DFT results

arsenic on the aluminum site near the interface of Al<sub>2</sub>O<sub>3</sub> on cation-terminated In<sub>0.5</sub>Ga<sub>0.5</sub>As(001), 5.8 Å into the amorphous Al2O3 from interface 1, the upper cation-terminated (001) face of In0.5Ga0.5As against Al2O3, at a site bonded to 5 O, Fermi level at the VBM of In0.5Ga0.5As, against grey As and fcc Al by HISS (remark: one site in one model; a hybrid's energy for a metal is a doubtful reference; not checked against measurements) -> E^f (q = +2) 5.75 eV, E^f (q = +1) 6.94 eV
Cu(cyclo[CH2CH2CHCHCH2CHCHCH]) adsorbed on Al/Cu-terminated θ-CuAl2(101) by optB88-vdW//rev-vdW-DF2 (remark: the same calculation in rev-vdW-DF2 missed its lab check) -> formation energy (reference species: Cu(s), CH<sub>4</sub>(g), H<sub>2</sub>(g)) 7.68 eV
O interstitial defect in amorphous InGaZnO<sub>4</sub>, cooling rate = 270 K/ps, at a site where it rests at charge 0 as a peroxide ion, with O bonded to In at 2.15 Å, In at 2.21 Å, Zn at 2.36 Å, and O bonded to Zn at 1.99 Å, Zn at 2.12 Å, Fermi level at the conduction band minimum, against ½O2 by HSE06 (relaxed in HSE06) (remark: a learned potential made the glass; not checked against measurements, and a related check on crystals missed; one site in one model; a lower form of another sort isn't counted) -> defect formation energy E^f[X^q] for q = -1 0.27 eV
AlH(CH<sub>3</sub>) adsorbed on the Al-terminated (110) face of Al<sub>3</sub>Ti after preadsorption of 3.6 N(CH<sub>3</sub>)<sub>2</sub> species per nm², slab area 1.4 × 10⁻¹⁴ cm² per cell by rev-vdW-DF2 (remark: this method missed its lab check on clean surfaces; the layer rearranges into a higher form than its reference, and a lower one may exist) -> formation energy with respect to solid Al and gas-phase CH<sub>4</sub> -0.28 eV, shift in adsorption energy vs. the clean surface (positive if weaker) -0.10 eV
interstitial oxygen near the interface between amorphous HfO<sub>2</sub> and the underlying amorphous In<sub>2</sub>O<sub>3</sub>, 2.9 Å into the amorphous In2O3 from interface 2, bonded to 1 Hf + 2 In at charge +1, bonded to 4 In at charge -2, Fermi level at the VBM of amorphous In2O3, against O2 molecules by r2SCAN (remark: one site in one model; its depth differs with its charge; not checked against measurements) -> E^f (q = -1) 2.29 eV
HCOO adsorbed on Ir(111) precovered with 1.2 (EtCp) per nm², 1.61 nm² cell by optB88-vdW//rev-vdW-DF2 (remark: the same calculation in rev-vdW-DF2 missed its lab check on clean surfaces) -> ΔE<sub>f</sub> (vs. H<sub>2</sub>O(g), CH<sub>4</sub>(g), H<sub>2</sub>(g)) 0.90 eV
MoCpN adsorbed on Mo(110) precovered with 10.7 O per nm², slab area 1.12 × 10⁻¹⁴ cm² per cell by RPBE//rev-vdW-DF2 (remark: the same calculation in rev-vdW-DF2 missed its lab check on clean surfaces; the layer has a lower arrangement that the search missed) -> formation energy taking Mo(s), CH<sub>4</sub>(g), NH<sub>3</sub>(g) and H<sub>2</sub>(g) as the reference states 5.84 eV
O vacancy in amorphous In–Si–Zn–O with a cation ratio In:Si:Zn of 3:1:2, site-averaged (4 sites), O site coordinated by 2 In + 1 Si, E<sub>F</sub> = E<sub>CBM</sub>, reference ½O<sub>2</sub> by HSE06 (remark: a learned potential made the glass; not checked against measurements; some of its traps are shallow in r2SCAN, and may ionise in a larger cell) -> defect formation energy E^f[X^q] for q = 0 3.95 eV
Si_C near the 4H-SiC(1-100)/SiO<sub>2</sub> interface, 1.0 Å into the 4H-SiC from interface 2, at a site bonded to 4 Si, Fermi level at the VBM of 4H-SiC, against Si and graphite by HISS (remark: one site in one model; not checked against measurements) -> E^f (q = +1) 3.43 eV, E^f (q = 0) 4.05 eV
SiH3SiHSiH3 adsorbed on Si-terminated CoSi2(111) precovered with 1.8 PF3 per nm², 1.12 nm² cell by optB88-vdW//rev-vdW-DF2 (remark: the same calculation in rev-vdW-DF2 missed its lab check on clean surfaces; an adsorbed state may be short-lived) -> formation energy referenced to gas-phase SiH<sub>4</sub> and H<sub>2</sub> -1.04 eV
TaH(NH2)Cp2 adsorbed on N-terminated ε-TaN(10-11) by rev-vdW-DF2 (remark: this method missed its lab check; an adsorbate's ring lies on the surface, and has nearly left its metal) -> formation energy taking Ta(s), CH<sub>4</sub>(g), NH<sub>3</sub>(g) and H<sub>2</sub>(g) as the reference states 6.64 eV
interstitial hydrogen near the interface between amorphous La<sub>2</sub>O<sub>3</sub> and the underlying amorphous SiO<sub>2</sub>, 5.5 Å into the amorphous La<sub>2</sub>O<sub>3</sub> layer from interface #1, charge-+2 geometry bonded to 1 La + 1 O, charge--1 geometry bonded to 4 La, E<sub>F</sub> at a-La<sub>2</sub>O<sub>3</sub> VBM, against the H<sub>2</sub> molecule by r2SCAN (remark: one site in one model; includes a wider rearrangement of the stack; not converged with the cell's size; its depth differs with its charge; not checked against measurements) -> E^f (q = +1) -2.64 eV
interstitial N near the interface of amorphous HfO2 on amorphous In3GaZn2O8, 0.6 Å into the amorphous In3GaZn2O8 from interface 2, bonded to 2 O at charge +3, bonded to 2 Hf + 1 In + 1 O at charge -1, Fermi level at the VBM of amorphous In3GaZn2O8, against N2 molecules by HSE06 (remark: one site in one model; includes a wider rearrangement of the stack; not converged with the cell's size; not checked against measurements) -> E^f (q = +3) -1.76 eV, E^f (q = +2) -0.34 eV, E^f (q = +1) 1.60 eV
near-interface oxygen vacancy in the a-Al<sub>2</sub>O<sub>3</sub>/ZnO(11-20) stack, interface 1, 2.1 Å into a-Al<sub>2</sub>O<sub>3</sub>, site CN = 3 (Al), ε<sub>F</sub> at VBM of ZnO, μ set by the O<sub>2</sub> molecule by HSE06 (remark: one site in one model; a charge may be bound only by the small cell; not checked against measurements) -> E^f (q = +1) 3.00 eV
AlCpCl adsorbed on Al/Cu-terminated η2-CuAl(001) (axes b < c < a) by RPBE//rev-vdW-DF2 (remark: the same calculation in rev-vdW-DF2 missed its lab check) -> formation energy taking Al(s), CH<sub>4</sub>(g), HCl(g) and H<sub>2</sub>(g) as the reference states 4.99 eV
interstitial hydrogen close to the interface of Al<sub>2</sub>O<sub>3</sub> with the (0001) face of 4H-SiC, 3.8 Å into the amorphous Al2O3 from interface 2, the C face, (000-1), of 4H-SiC against Al2O3, bonded to 2 O at charge +1, bonded to 1 O at charge -1, Fermi level at the VBM of 4H-SiC, against H2 molecules by r2SCAN (remark: one site in one model; includes a wider rearrangement of the stack; not checked against measurements) -> E^f (q = +1) -0.94 eV
missing O atom near the interface of a SiO<sub>2</sub> film on Si(110), d = 2.4 Å into a-SiO<sub>2</sub> from interface 1, 2 Si nearest neighbors, E<sub>F</sub> − E<sub>V</sub>(Si) = 0, O<sub>2</sub>-molecule chemical potential by HISS (remark: one site in one model; not converged with the cell's size; not checked against measurements) -> E^f (q = +2) 7.46 eV
hexagonal NbSi<sub>2</sub> (niobium disilicide) (P6<sub>2</sub>22), neutral Si vacancy (V<sub>Si</sub>) by optB86b-vdW on r²SCAN geometries (remark: not checked against measurements) -> E<sub>f</sub> (bulk Si reference) 2.43 eV
amorphous indium gallium zinc oxide (In:Ga:Zn = 2:2:1 in atomic ratio) with interstitial fluorine, site where it relaxes to a fluoride ion in charge state -1, F coordinated to two In atoms at 2.18 and 2.32 Å, E<sub>F</sub> at the CBM, relative to ½F<sub>2</sub> by HSE06 (relaxed in HSE06) (remark: a learned potential made the glass; not checked against measurements; one site in one model) -> defect formation energy E^f[X^q] for q = -1 -3.33 eV
a-In-Zn-O (In:Zn = 5:1) containing an Cl_i defect, at a site where it rests at charge -1 as a chloride ion, with Cl bonded to In at 2.65 Å, In at 2.74 Å, In at 2.82 Å, In at 2.93 Å, Fermi level at the conduction band minimum, against ½Cl2 by r2SCAN (remark: a learned potential made the glass; not checked against measurements; one site in one model; includes a lasting rearrangement of the glass) -> defect formation energy E^f[X^q] for q = -1 -0.21 eV
O-vacancy defect near the interface of an amorphous ZrO<sub>2</sub> film on amorphous Al<sub>2</sub>O<sub>3</sub>, at a depth of 5.2 Å in amorphous Al<sub>2</sub>O<sub>3</sub> from interface 1, 3-fold coordinated by Al, E<sub>F</sub> = E<sub>VBM</sub> of a-ZrO<sub>2</sub>, relative to molecular O<sub>2</sub> by HSE06 (remark: one site in one model; not checked against measurements) -> E^f (q = +1) 4.26 eV, E^f (q = 0) 6.63 eV
interstitial O near the interface of SiO2 on the polar faces of Al0.25Ga0.75N, 2.4 Å into the Al0.25Ga0.75N from interface 2, the N face, (000-1), of Al0.25Ga0.75N against SiO2, bonded to 2 Al + 2 Ga at charge +2, bonded to 2 Al + 1 Ga at charge -2, Fermi level at the VBM of Al0.25Ga0.75N, against O2 molecules by HSE06 (remark: one site in one model; includes a wider rearrangement of the stack; the defect moves or rebonds away from this site; its depth differs with its charge; not checked against measurements) -> E^f (q = +1) -0.93 eV
near-interface hydrogen interstitial in a-Al<sub>2</sub>O<sub>3</sub>/bixbyite-In<sub>2</sub>O<sub>3</sub>(001), 2.1 Å into the amorphous Al2O3 from interface 1, bonded to 1 O at charge +1, bonded to 1 Al at charge -1, Fermi level at the VBM of bixbyite In2O3, against H2 molecules by HISS (remark: one site in one model; not checked against measurements) -> E^f (q = +1) -4.06 eV, E^f (q = -1) 5.55 eV
Ru(cyclo[CH<sub>2</sub>CHCHCHCHCH]) adsorbed on the Ru(10-15) surface pre-covered with O at 11.8 atoms per square nanometre, slab area 1.35 × 10⁻¹⁴ cm² per cell by r²SCAN+rVV10//rev-vdW-DF2 (remark: the same calculation in rev-vdW-DF2 missed its lab check on clean surfaces; the layer rearranges into a higher form than its reference, and a lower one may exist; the search may have missed a lower arrangement of the layer) -> formation energy (reference species: Ru(s), CH<sub>4</sub>(g), H<sub>2</sub>(g)) 6.24 eV